Relaxed structures from a DFT study of C on Ge's site next to C on Ge's site in Ge (Fd-3m)

They can include metastable forms and reference structures, such as a clean host or a free molecule. Learned potentials proposed many of the starting structures, and made any amorphous part.

A periodic cell (C2Ge214, charge -3, net moment 1 μB), relaxed in HSE06:
216
Lattice="-16.9712 0.0001 0 -0.0001 16.9732 0 0 0 -16.9735" pbc="T T T"
Ge -4.87 0.686 -16.419
Ge -10.599 0.706 -16.271
Ge -13.458 3.519 -16.278
Ge -7.767 3.521 -16.282
Ge -2.133 3.55 -16.301
Ge -10.605 6.349 -16.27
Ge -16.26 6.385 -16.258
Ge -4.952 6.363 -16.275
Ge -13.422 9.192 -16.263
Ge -7.776 9.195 -16.273
Ge -2.125 9.2 -16.265
Ge -16.26 11.994 -16.257
Ge -10.586 12.033 -16.271
Ge -4.932 12.043 -16.291
Ge -13.427 14.838 -16.264
Ge -7.736 14.889 -16.302
Ge -16.236 0.659 -16.234
Ge -2.16 14.724 -16.237
Ge -12.027 2.114 -14.86
Ge -6.29 2.093 -14.935
Ge -0.726 2.104 -14.885
Ge -14.857 4.945 -14.855
Ge -9.181 4.935 -14.858
Ge -3.534 4.949 -14.858
Ge -6.364 7.778 -14.855
Ge -9.184 10.611 -14.85
Ge -3.545 10.617 -14.856
Ge -6.362 13.442 -14.873
Ge -9.174 16.261 -14.866
Ge -3.518 16.268 -14.9
Ge -12.015 7.768 -14.85
Ge -0.712 7.789 -14.844
Ge -14.841 10.596 -14.839
Ge -12.006 13.435 -14.846
Ge -0.702 13.387 -14.818
Ge -14.818 16.248 -14.816
Ge -7.74 0.711 -13.477
Ge -16.28 3.519 -13.456
Ge -4.947 3.521 -13.456
Ge -4.944 14.866 -13.466
Ge -13.415 0.701 -13.413
Ge -2.126 0.696 -13.448
Ge -10.608 3.528 -13.443
Ge -13.437 6.355 -13.435
Ge -7.777 6.359 -13.44
Ge -2.123 6.364 -13.436
Ge -16.265 9.192 -13.42
Ge -10.604 9.194 -13.438
Ge -4.949 9.196 -13.438
Ge -13.432 12.026 -13.429
Ge -7.768 12.033 -13.44
Ge -2.125 11.997 -13.408
Ge -16.266 14.838 -13.424
Ge -10.592 14.859 -13.434
Ge -14.862 2.114 -12.024
Ge -9.178 2.112 -12.04
Ge -3.539 2.112 -12.025
Ge -12.022 4.941 -12.019
Ge -6.363 4.937 -12.031
Ge -0.714 4.935 -12.026
Ge -14.852 7.768 -12.013
Ge -9.191 7.777 -12.023
Ge -3.539 7.78 -12.019
Ge -12.019 10.606 -12.017
Ge -6.359 10.616 -12.021
Ge -0.706 10.6 -11.994
Ge -14.848 13.435 -12.004
Ge -9.184 13.44 -12.017
Ge -3.535 13.454 -12.027
Ge -12.003 16.261 -12.001
Ge -6.355 16.268 -12.029
Ge -0.713 16.263 -12.017
Ge -16.273 0.706 -10.596
Ge -10.591 0.706 -10.588
Ge -4.947 0.7 -10.595
Ge -13.446 3.528 -10.605
Ge -7.779 3.527 -10.61
Ge -2.127 3.525 -10.603
Ge -16.272 6.349 -10.602
Ge -10.61 6.363 -10.607
Ge -4.951 6.357 -10.611
Ge -13.44 9.194 -10.601
Ge -7.778 9.199 -10.609
Ge -2.131 9.195 -10.591
Ge -16.273 12.033 -10.583
Ge -10.605 12.027 -10.602
Ge -4.951 12.041 -10.605
Ge -13.437 14.859 -10.589
Ge -7.77 14.858 -10.601
Ge -2.132 14.862 -10.589
Ge -12.043 2.112 -9.175
Ge -6.37 2.119 -9.184
Ge -0.732 2.101 -9.173
Ge -14.86 4.935 -9.178
Ge -9.197 4.945 -9.194
Ge -3.548 4.939 -9.188
Ge -12.025 7.778 -9.188
Ge -6.365 7.78 -9.197
Ge -0.713 7.776 -9.191
Ge -14.853 10.611 -9.181
Ge -9.19 10.614 -9.187
Ge -3.53 10.638 -9.181
Ge -12.019 13.44 -9.181
Ge -6.349 13.459 -9.172
Ge -0.715 13.451 -9.165
Ge -14.869 16.261 -9.171
Ge -9.169 16.275 -9.166
Ge -3.54 16.27 -9.154
Ge -16.284 3.521 -7.764
Ge -10.613 3.527 -7.776
Ge -4.943 3.514 -7.762
Ge -13.443 6.359 -7.774
Ge -7.783 6.366 -7.78
Ge -2.134 6.369 -7.784
Ge -16.275 9.195 -7.773
Ge -10.611 9.199 -7.775
Ge -4.959 9.215 -7.789
Ge -13.443 12.033 -7.765
Ge -7.778 12.036 -7.775
Ge -10.603 14.858 -7.767
Ge -13.479 0.712 -7.737
Ge -7.734 0.685 -7.731
Ge -2.134 0.712 -7.719
Ge -2.148 12.066 -7.736
Ge -16.304 14.889 -7.733
Ge -4.949 14.854 -7.722
Ge -9.187 2.119 -6.367
Ge -12.034 4.937 -6.36
Ge -6.375 4.942 -6.372
Ge -0.728 4.954 -6.367
Ge -14.857 7.778 -6.36
Ge -9.2 7.78 -6.362
Ge -3.544 7.802 -6.377
Ge -12.023 10.616 -6.356
Ge -6.359 10.629 -6.356
Ge -0.712 10.623 -6.365
Ge -14.876 13.443 -6.359
Ge -12.032 16.268 -6.351
Ge -3.647 2.036 -6.297
Ge -14.937 2.093 -6.287
Ge -9.175 13.459 -6.346
Ge -3.476 13.524 -6.265
Ge -0.834 16.18 -6.267
Ge -6.266 16.336 -6.262
Ge -2.215 3.566 -5.014
Ge -4.979 6.4 -4.976
Ge -7.792 9.215 -4.955
Ge -4.957 12.066 -4.953
Ge -16.421 0.686 -4.867
Ge -10.597 0.7 -4.943
Ge -13.458 3.521 -4.944
Ge -7.765 3.514 -4.94
Ge -16.277 6.363 -4.949
Ge -10.614 6.357 -4.947
Ge -13.441 9.196 -4.945
Ge -2.134 9.213 -4.95
Ge -16.294 12.044 -4.929
Ge -10.608 12.041 -4.948
Ge -13.468 14.866 -4.94
Ge -7.725 14.854 -4.945
Ge -4.657 0.423 -4.654
Ge -2.434 15.129 -4.644
Ge -6.3 2.036 -3.643
Ge -3.571 4.997 -3.567
Ge -0.811 13.495 -3.624
Ge -12.028 2.112 -3.536
Ge -0.888 2.211 -3.481
Ge -14.86 4.949 -3.53
Ge -9.191 4.939 -3.544
Ge -12.022 7.78 -3.535
Ge -6.38 7.802 -3.54
Ge -0.716 7.791 -3.541
Ge -14.858 10.617 -3.541
Ge -9.184 10.639 -3.527
Ge -3.542 10.641 -3.538
Ge -12.03 13.454 -3.532
Ge -6.268 13.525 -3.472
Ge -14.902 16.268 -3.514
Ge -9.157 16.27 -3.537
Ge -4.647 15.13 -2.43
Ge -5.018 3.567 -2.211
Ge -16.239 14.724 -2.156
Ge -13.45 0.696 -2.122
Ge -7.722 0.712 -2.13
Ge -16.303 3.55 -2.13
Ge -10.605 3.525 -2.123
Ge -13.438 6.364 -2.119
Ge -7.787 6.369 -2.13
Ge -2.135 6.376 -2.131
Ge -16.267 9.2 -2.121
Ge -10.593 9.195 -2.127
Ge -4.953 9.213 -2.13
Ge -13.411 11.997 -2.121
Ge -7.738 12.066 -2.144
Ge -2.122 12.057 -2.118
Ge -10.592 14.862 -2.128
C -2.054 1.38 -2.05
C -1.572 0.297 -1.566
Ge -3.485 2.211 -0.883
Ge -3.627 13.494 -0.806
Ge -6.27 16.181 -0.829
Ge -14.887 2.104 -0.722
Ge -9.176 2.101 -0.728
Ge -12.028 4.935 -0.71
Ge -6.371 4.954 -0.724
Ge -0.705 4.983 -0.701
Ge -14.846 7.789 -0.708
Ge -9.194 7.776 -0.709
Ge -3.545 7.791 -0.712
Ge -11.997 10.6 -0.702
Ge -6.368 10.623 -0.708
Ge -0.722 10.615 -0.718
Ge -14.82 13.388 -0.698
Ge -9.168 13.451 -0.711
Ge -12.02 16.263 -0.709
Ge -0.58 16.033 -0.575

A periodic cell (C2Ge214, charge -2), relaxed in HSE06:
216
Lattice="-16.9712 0.0001 0 -0.0001 16.9732 0 0 0 -16.9735" pbc="T T T"
Ge -16.418 11.869 -16.598
Ge -16.27 0.704 -16.273
Ge -10.607 0.707 -16.268
Ge -4.943 0.698 -16.266
Ge -7.783 3.531 -16.258
Ge -13.484 3.584 -16.263
Ge -2.131 3.554 -16.257
Ge -10.616 6.372 -16.266
Ge -4.942 6.373 -16.26
Ge -16.391 6.49 -16.26
Ge -13.456 9.199 -16.271
Ge -7.76 9.184 -16.257
Ge -4.825 11.895 -16.26
Ge -10.61 12.016 -16.273
Ge -7.731 14.803 -16.263
Ge -2.117 14.831 -16.271
Ge -13.436 14.851 -16.289
C -2.446 8.869 -15.942
Ge -1.039 7.934 -15.006
Ge -3.381 10.276 -15.006
Ge -14.974 10.614 -14.979
Ge -0.701 13.313 -14.979
Ge -12.049 2.136 -14.865
Ge -0.714 2.125 -14.858
Ge -14.933 5.028 -14.87
Ge -12.037 7.786 -14.859
Ge -9.19 10.602 -14.858
Ge -12.037 13.432 -14.868
Ge -6.287 13.354 -14.87
Ge -9.178 16.238 -14.865
Ge -14.856 16.251 -14.868
Ge -3.529 16.251 -14.859
Ge -6.371 2.105 -14.85
Ge -9.21 4.944 -14.85
Ge -3.561 4.949 -14.827
Ge -6.366 7.755 -14.827
Ge -16.391 9.188 -13.562
Ge -2.127 11.895 -13.562
Ge -13.513 12.004 -13.52
Ge -16.283 14.774 -13.52
Ge -13.451 0.703 -13.449
Ge -7.783 0.687 -13.437
Ge -2.122 0.698 -13.445
Ge -10.628 3.532 -13.437
Ge -4.959 3.515 -13.428
Ge -16.28 3.551 -13.443
Ge -13.463 6.376 -13.448
Ge -7.8 6.356 -13.428
Ge -2.128 6.373 -13.445
Ge -10.616 9.194 -13.445
Ge -4.942 9.187 -13.445
Ge -7.763 12.007 -13.443
Ge -10.612 14.837 -13.449
Ge -4.939 14.824 -13.449
Ge -14.933 7.798 -12.101
Ge -12.069 10.611 -12.072
Ge -14.861 13.426 -12.051
Ge -3.517 13.354 -12.101
Ge -0.704 16.218 -12.072
Ge -14.861 2.127 -12.038
Ge -9.198 2.116 -12.027
Ge -3.538 2.105 -12.016
Ge -6.371 4.943 -12.016
Ge -12.046 4.956 -12.028
Ge -0.73 4.951 -12.023
Ge -9.21 7.777 -12.016
Ge -3.561 7.754 -12.022
Ge -6.364 10.586 -12.023
Ge -0.712 10.604 -12.044
Ge -9.188 13.426 -12.038
Ge -6.359 16.241 -12.028
Ge -12.021 16.266 -12.039
Ge -13.484 9.191 -10.656
Ge -2.124 14.803 -10.656
Ge -16.277 0.693 -10.637
Ge -10.611 0.703 -10.612
Ge -4.95 0.687 -10.604
Ge -13.452 3.536 -10.608
Ge -7.784 3.53 -10.603
Ge -2.13 3.531 -10.604
Ge -16.28 6.371 -10.624
Ge -10.628 6.365 -10.604
Ge -4.959 6.356 -10.587
Ge -7.783 9.185 -10.604
Ge -2.131 9.184 -10.627
Ge -16.271 12.016 -10.624
Ge -10.621 12.01 -10.637
Ge -4.944 12.007 -10.624
Ge -13.441 14.847 -10.634
Ge -7.779 14.835 -10.608
Ge -12.024 2.126 -9.198
Ge -6.36 2.116 -9.189
Ge -0.708 2.122 -9.195
Ge -3.538 4.944 -9.177
Ge -14.861 4.966 -9.199
Ge -9.198 4.955 -9.189
Ge -12.05 7.793 -9.208
Ge -6.371 7.777 -9.177
Ge -0.714 7.786 -9.197
Ge -14.857 10.609 -9.203
Ge -9.192 10.607 -9.195
Ge -3.529 10.602 -9.197
Ge -12.017 13.438 -9.215
Ge -6.349 13.426 -9.199
Ge -0.707 13.43 -9.204
Ge -3.523 16.238 -9.208
Ge -14.849 16.27 -9.215
Ge -9.189 16.263 -9.198
Ge -13.439 0.713 -7.785
Ge -7.775 0.703 -7.776
Ge -2.12 0.707 -7.779
Ge -10.611 3.539 -7.775
Ge -4.95 3.532 -7.759
Ge -16.277 3.565 -7.765
Ge -13.451 6.377 -7.775
Ge -7.783 6.365 -7.759
Ge -2.122 6.372 -7.77
Ge -16.27 9.201 -7.777
Ge -10.607 9.195 -7.779
Ge -4.943 9.194 -7.77
Ge -13.429 12.025 -7.797
Ge -7.75 12.01 -7.765
Ge -2.115 12.016 -7.777
Ge -10.602 14.848 -7.785
Ge -4.938 14.837 -7.775
Ge -16.262 14.858 -7.797
Ge -14.849 2.142 -6.369
Ge -9.189 2.126 -6.362
Ge -12.021 4.967 -6.365
Ge -12.016 10.617 -6.37
Ge -14.841 13.446 -6.386
Ge -9.172 13.438 -6.369
Ge -12.016 16.272 -6.371
Ge -6.348 16.266 -6.365
Ge -0.698 16.271 -6.37
Ge -3.522 2.136 -6.337
Ge -6.359 4.956 -6.34
Ge -0.704 4.999 -6.317
Ge -14.855 7.795 -6.35
Ge -9.178 7.793 -6.337
Ge -3.529 7.786 -6.35
Ge -6.315 10.611 -6.317
Ge -0.697 10.618 -6.347
Ge -3.52 13.432 -6.35
Ge -16.262 0.725 -4.957
Ge -13.436 9.217 -4.95
Ge -16.239 12.048 -4.952
Ge -10.59 12.025 -4.957
Ge -13.428 14.859 -4.958
Ge -2.099 14.851 -4.95
Ge -10.601 0.713 -4.947
Ge -4.938 0.703 -4.936
Ge -7.778 3.536 -4.934
Ge -13.441 3.562 -4.946
Ge -2.124 3.584 -4.902
Ge -16.282 6.448 -4.873
Ge -10.612 6.377 -4.936
Ge -4.939 6.376 -4.923
Ge -7.731 9.191 -4.902
Ge -2.117 9.198 -4.93
Ge -4.867 12.004 -4.873
Ge -7.753 14.847 -4.946
Ge -12.017 2.142 -3.537
Ge -6.349 2.126 -3.525
Ge -0.707 2.131 -3.529
Ge -14.861 4.979 -3.525
Ge -9.188 4.966 -3.525
Ge -3.517 5.028 -3.453
Ge -12.036 7.795 -3.531
Ge -6.287 7.798 -3.453
Ge -14.858 10.615 -3.528
Ge -9.183 10.609 -3.529
Ge -12 13.446 -3.545
Ge -6.336 13.426 -3.525
Ge -0.7 13.429 -3.528
Ge -14.841 16.287 -3.545
Ge -9.172 16.27 -3.537
Ge -3.52 16.251 -3.531
Ge -0.701 7.907 -3.412
Ge -3.408 10.614 -3.412
Ge -13.429 0.725 -2.124
Ge -7.75 0.693 -2.109
Ge -2.115 0.704 -2.115
Ge -16.271 3.552 -2.115
Ge -10.621 3.564 -2.109
Ge -4.944 3.551 -2.106
Ge -13.513 6.448 -2.103
Ge -7.763 6.371 -2.106
Ge -10.61 9.201 -2.115
Ge -13.434 12.048 -2.147
Ge -7.763 12.016 -2.115
Ge -4.867 14.774 -2.103
Ge -16.239 14.853 -2.147
Ge -10.59 14.858 -2.124
Ge -2.127 6.489 -1.994
Ge -4.825 9.188 -1.994
Ge -16.418 9.526 -1.968
Ge -1.79 11.869 -1.968
C -0.383 10.933 -1.032
Ge -14.857 2.131 -0.708
Ge -9.192 2.122 -0.706
Ge -3.529 2.125 -0.701
Ge -12.069 4.999 -0.71
Ge -6.364 4.951 -0.685
Ge -0.712 4.971 -0.703
Ge -9.19 7.786 -0.701
Ge -14.974 7.907 -0.713
Ge -12.039 10.618 -0.717
Ge -6.343 10.604 -0.703
Ge -3.408 13.313 -0.713
Ge -14.858 13.429 -0.714
Ge -9.183 13.43 -0.708
Ge -6.315 16.218 -0.71
Ge -0.698 16.248 -0.717
Ge -12.016 16.271 -0.716
Ge -3.381 7.934 -0.375

A periodic cell (C2Ge214, charge -1, net moment 1 μB), relaxed in HSE06:
216
Lattice="-16.9712 0.0001 0 -0.0001 16.9732 0 0 0 -16.9735" pbc="T T T"
Ge -16.433 11.854 -16.584
Ge -16.268 0.703 -16.274
Ge -10.606 0.708 -16.27
Ge -4.943 0.698 -16.268
Ge -7.773 3.541 -16.259
Ge -2.128 3.544 -16.26
Ge -13.479 3.581 -16.267
Ge -10.616 6.372 -16.268
Ge -16.376 6.473 -16.273
Ge -13.451 9.198 -16.271
Ge -7.771 9.188 -16.26
Ge -4.843 11.91 -16.273
Ge -10.611 12.018 -16.274
Ge -13.446 14.842 -16.29
Ge -7.734 14.808 -16.267
Ge -2.117 14.836 -16.271
Ge -4.943 6.372 -16.233
C -2.44 8.875 -15.947
Ge -0.992 7.914 -14.986
Ge -3.401 10.323 -14.986
Ge -14.966 10.614 -14.978
Ge -0.701 13.321 -14.978
Ge -12.048 2.134 -14.865
Ge -6.372 2.104 -14.852
Ge -0.71 2.121 -14.858
Ge -9.21 4.943 -14.852
Ge -14.921 5.024 -14.87
Ge -12.032 7.787 -14.859
Ge -9.193 10.605 -14.858
Ge -12.039 13.431 -14.868
Ge -6.29 13.366 -14.87
Ge -14.857 16.249 -14.868
Ge -9.18 16.239 -14.865
Ge -3.528 16.255 -14.859
Ge -3.56 4.93 -14.828
Ge -6.385 7.755 -14.828
Ge -13.45 0.701 -13.45
Ge -16.376 9.2 -13.545
Ge -2.115 11.91 -13.545
Ge -13.511 12.006 -13.516
Ge -16.281 14.776 -13.516
Ge -10.613 14.837 -13.45
Ge -7.784 0.688 -13.438
Ge -2.12 0.698 -13.444
Ge -10.626 3.531 -13.438
Ge -4.965 3.509 -13.423
Ge -16.276 3.552 -13.449
Ge -13.456 6.377 -13.449
Ge -7.806 6.35 -13.423
Ge -2.155 6.372 -13.444
Ge -10.616 9.195 -13.444
Ge -4.943 9.16 -13.444
Ge -7.763 12.011 -13.449
Ge -4.938 14.831 -13.449
Ge -14.921 7.797 -12.097
Ge -12.066 10.613 -12.07
Ge -3.518 13.366 -12.097
Ge -0.702 16.221 -12.07
Ge -14.859 2.128 -12.039
Ge -9.198 2.116 -12.027
Ge -3.535 2.104 -12.016
Ge -6.373 4.941 -12.014
Ge -12.042 4.956 -12.028
Ge -0.72 4.963 -12.036
Ge -9.21 7.78 -12.016
Ge -3.56 7.755 -12.002
Ge -6.351 10.596 -12.036
Ge -0.711 10.605 -12.033
Ge -14.859 13.428 -12.049
Ge -9.186 13.428 -12.039
Ge -6.359 16.246 -12.028
Ge -12.021 16.266 -12.039
Ge -13.479 9.195 -10.653
Ge -2.12 14.808 -10.653
Ge -16.274 0.695 -10.638
Ge -10.611 0.703 -10.612
Ge -4.949 0.688 -10.603
Ge -13.448 3.537 -10.61
Ge -7.786 3.529 -10.601
Ge -2.129 3.541 -10.614
Ge -16.276 6.377 -10.624
Ge -10.626 6.366 -10.603
Ge -4.965 6.35 -10.581
Ge -7.773 9.187 -10.614
Ge -2.128 9.188 -10.616
Ge -16.267 12.02 -10.619
Ge -10.619 12.013 -10.638
Ge -4.938 12.011 -10.624
Ge -13.439 14.848 -10.632
Ge -7.777 14.839 -10.61
Ge -12.023 2.126 -9.199
Ge -6.36 2.116 -9.188
Ge -0.706 2.128 -9.2
Ge -3.535 4.943 -9.176
Ge -14.859 4.967 -9.2
Ge -9.198 4.955 -9.188
Ge -12.048 7.793 -9.207
Ge -6.372 7.78 -9.176
Ge -0.71 7.785 -9.193
Ge -14.855 10.609 -9.201
Ge -9.187 10.61 -9.2
Ge -3.53 10.605 -9.193
Ge -12.016 13.438 -9.214
Ge -6.348 13.428 -9.201
Ge -0.706 13.432 -9.201
Ge -3.522 16.239 -9.207
Ge -14.849 16.272 -9.214
Ge -9.188 16.264 -9.199
Ge -13.438 0.714 -7.786
Ge -7.775 0.703 -7.776
Ge -2.118 0.708 -7.78
Ge -10.611 3.539 -7.776
Ge -4.949 3.531 -7.76
Ge -16.274 3.565 -7.768
Ge -13.45 6.378 -7.774
Ge -7.784 6.366 -7.76
Ge -2.12 6.372 -7.771
Ge -16.268 9.202 -7.775
Ge -10.606 9.198 -7.78
Ge -4.943 9.195 -7.771
Ge -13.428 12.027 -7.796
Ge -7.749 12.013 -7.768
Ge -2.114 12.018 -7.775
Ge -10.601 14.849 -7.786
Ge -4.937 14.837 -7.774
Ge -16.26 14.86 -7.796
Ge -14.849 2.142 -6.371
Ge -9.188 2.126 -6.363
Ge -12.021 4.966 -6.365
Ge -3.528 7.787 -6.354
Ge -12.02 10.617 -6.366
Ge -14.839 13.448 -6.387
Ge -9.173 13.438 -6.371
Ge -12.014 16.273 -6.372
Ge -6.348 16.266 -6.365
Ge -0.698 16.267 -6.366
Ge -3.522 2.134 -6.338
Ge -6.359 4.956 -6.345
Ge -0.702 4.998 -6.32
Ge -14.856 7.796 -6.348
Ge -9.18 7.793 -6.338
Ge -6.317 10.613 -6.32
Ge -0.697 10.619 -6.348
Ge -3.519 13.431 -6.348
Ge -16.26 0.724 -4.959
Ge -16.238 12.049 -4.955
Ge -10.59 12.027 -4.959
Ge -13.427 14.86 -4.959
Ge -10.601 0.714 -4.948
Ge -4.937 0.701 -4.936
Ge -7.777 3.537 -4.938
Ge -13.439 3.56 -4.947
Ge -2.12 3.581 -4.907
Ge -16.281 6.444 -4.875
Ge -10.613 6.378 -4.936
Ge -4.938 6.377 -4.93
Ge -13.446 9.218 -4.941
Ge -7.734 9.195 -4.907
Ge -2.117 9.198 -4.935
Ge -4.872 12.006 -4.875
Ge -7.755 14.848 -4.947
Ge -2.098 14.842 -4.941
Ge -12.015 2.142 -3.537
Ge -6.348 2.128 -3.527
Ge -0.706 2.129 -3.531
Ge -14.859 4.976 -3.527
Ge -9.186 4.967 -3.527
Ge -3.518 5.024 -3.465
Ge -12.039 7.796 -3.53
Ge -6.29 7.797 -3.465
Ge -14.87 10.621 -3.516
Ge -9.185 10.609 -3.531
Ge -11.999 13.448 -3.547
Ge -6.339 13.428 -3.527
Ge -0.695 13.418 -3.517
Ge -3.519 16.249 -3.53
Ge -14.839 16.288 -3.547
Ge -9.173 16.272 -3.537
Ge -0.701 7.906 -3.42
Ge -3.409 10.614 -3.42
Ge -13.427 0.724 -2.125
Ge -7.749 0.695 -2.112
Ge -2.114 0.703 -2.117
Ge -16.267 3.547 -2.119
Ge -10.619 3.565 -2.112
Ge -4.938 3.552 -2.11
Ge -13.511 6.444 -2.105
Ge -7.763 6.377 -2.11
Ge -10.611 9.202 -2.117
Ge -13.431 12.048 -2.147
Ge -7.768 12.02 -2.119
Ge -4.872 14.776 -2.105
Ge -16.238 14.856 -2.147
Ge -10.591 14.86 -2.125
Ge -2.115 6.472 -2.009
Ge -4.842 9.2 -2.009
Ge -16.433 9.511 -1.953
Ge -1.804 11.854 -1.953
C -0.479 10.837 -0.936
Ge -14.855 2.129 -0.708
Ge -9.187 2.128 -0.708
Ge -3.53 2.121 -0.704
Ge -12.066 4.998 -0.712
Ge -6.351 4.963 -0.695
Ge -0.711 4.961 -0.704
Ge -9.193 7.785 -0.704
Ge -14.966 7.906 -0.713
Ge -12.038 10.619 -0.718
Ge -6.354 10.605 -0.704
Ge -3.409 13.321 -0.713
Ge -14.87 13.418 -0.72
Ge -9.185 13.432 -0.708
Ge -6.317 16.221 -0.712
Ge -0.697 16.249 -0.718
Ge -12.021 16.267 -0.716
Ge -3.401 7.914 -0.422
